Simulation summary

Q: What does r²SCAN+rVV10 give for a free-standing Hf0.5Zr0.5O2 slab (parent phase: monoclinic P21/c, orientation: (011), cation layers: 8) (alternating Hf and Zr planes, 1 HCl adsorbed per 38 Å² cell on each surface) (remark: not checked against measurements; sensitive to the arrangement of H)?
A: The effective coordination number in cation layer 7 (counted from the face with the higher vacuum level) is 6.7 and the effective coordination number in cation layer 8 (counted from the face with the higher vacuum level) is 5.9.